First-principles data

trigonal Zr2CN4 (P-3m1, #164), species: N2 by DFT (r2SCAN) → mean ΔE for complete N2 loss 3.38 eV per molecule, theoretical gravimetric N2 release capacity 22.4 %